At the r2SCAN level, the (010) surface of Ga2AlBAs4 (Cm) (9.6-Å-thick slab) shows an ionization potential of 5.22 eV. According to HSE06, the (110) surface of MgSc2Mn (P4/mmm) (6.7-Å-thick slab) (remark: doubtful: it includes the strain energy of another functional's geometry) has a surface energy γ of 0.87 J/m2. According to r2SCAN, YbMgSi (Pnma) (remark: doubtful) has a density of states within about 0.4 eV of the Fermi energy of 4.907 states/eV per atom. At the PBEsol+U level, Mn3ZnF8 (C222) (remark: not the ground state) shows a calculated largest energy gap near the Fermi level of 2.567 eV and a calculated HOMO-LUMO energy gap ΔEHL of 2.567 eV. At the WC level, In4Al4PNAs6 (I-42m) shows an electron band mass of 0.04 m₀. According to r2SCAN+rVV10, the (110) surface of Ti2CrZn (P4/mmm) (10.8-Å-thick slab) has a calculated bandgap of 0.00 eV. At the PBEsol level, a neutral Ga-site vacancy (next to 3 As and 1 Sb) in InGa2As2Sb (Cm) (36-atom cell, μi = μi(pure element)) shows a defect formation energy of 2.70 eV. According to rMS-RPBEl, the (10-10) surface of Y3PSe2 (P-3m1) (13.8-Å-thick slab) has a work function Φ of 3.22 eV.